Simulation summary

K2BeO2 in P21/c by DFT (r2SCAN) -> volume 15.8 Å³ per atom
KCuCO3F in Pmc2_1, No. 26 by DFT (r2SCAN) -> theoretical least direct gap 1.34 eV
AuKSe in Cmcm, No. 63 by hybrid DFT (HSE06) -> theoretical band gap 2.80 eV
half-Heusler NiScSb by derived from AMSET without the carriers' screening of phonons (r²SCAN's bands fitted to HSE06's, with spin-orbit coupling), and from the phonons' Boltzmann equation (r²SCAN) -> peak figure of merit with electrons at 600 K for the lattice scaled from 300 K 0.587
Ti3Gd2Na2O10 in I4/mmm, No. 139 by r²SCAN+U, with HSE06's ε∞ -> highest vibration at Γ, with the longitudinal shift 910 cm⁻¹, largest principal refractive index 2.11
AlLa3O in Pm-3m, No. 221 by r²SCAN, from the optical spectrum -> plasma energy of the free electrons 3.85 eV
alumotantite (TaAlO4), (010) slab by DFT (r2SCAN) -> surface energy 1.40 J/m²
double perovskite PtNiLa2O6 by DFT (r2SCAN) -> largest atomic moment 1.58 μB, magnetisation 0.00 T, lead of parallel spins over the best other order -6 meV per magnetic atom
Ba3MoO6 in P21/c, (11-1) surface by r²SCAN+U -> surface energy 0.63 J/m²
monoclinic NbAlO4, gap: HSE06, wavelength: 589, thickness: 500 by r²SCAN with independent particles and HSE06's gap, where absorption reaches 1 per μm (remark: by direct transitions alone, 0.25 eV above the indirect gap) -> photon energy at which absorption reaches 1 per μm 5.37 eV
scheelite-type MoCaO4 by Boltzmann equation in r²SCAN -> share of the lattice thermal conductivity that is tunnelling between modes at 300 K by the Boltzmann equation in r2SCAN 10.88 %, ratio of the lattice thermal conductivity in r2SCAN at 300 K in the best direction to that in the worst 1.09, lattice thermal conductivity in r2SCAN at 300 K in the worst direction 3.30 W/(m K), mean width of the phonons, as a share of their frequency, in r2SCAN at 300 K 2.4 %, mean lattice thermal conductivity at 300 K by the Boltzmann equation in r2SCAN 3.50 W/(m K) [observed: thermal conductivity 0.04 W/(cm K) (scheelite, single crystal)]
Y2Al2Ge3 in C2/m by DFT (r2SCAN) -> bulk modulus 76 GPa
(101)-oriented AlHg2CuTe4 surface in I-4, No. 82 by r²SCAN+rVV10 -> surface energy 0.45 J/m²
Ca3AgHf3F20 in P63/m by r²SCAN0 -> volume 15.0 Å³ per atom
TiMnBa2O5 in Ima2, No. 46 by r²SCANh -> energy of formation -2.98 eV per atom
WBa3N4 in Pbca, No. 61 by Boltzmann equation in r²SCAN -> share of the lattice thermal conductivity that is tunnelling between modes at 300 K by the Boltzmann equation in r2SCAN 24.35 %, mean width of the phonons, as a share of their frequency, at 300 K by the Boltzmann equation in r2SCAN 2.92 %